First-principles data

compound; system; theory; lowest Ru–O(carboxyl) Wiberg bond index; greatest Wiberg BO of any Ru–O(carboxy) bond; Ru–hydroxido Wiberg BO; minimum Ru–water Wiberg bond order; max. WBI(Ru–OH2)
[Ru(C2H3O2)2(OH)(H2O)3](aq); "octahedral, doublet, ligand bound by 2 carboxyl O; ligand, in any protonation state: acetate"; ωB97M-V/SMD//B3LYP-D4 with no outer waters; 0.38; 0.45; 0.73; 0.29; 0.30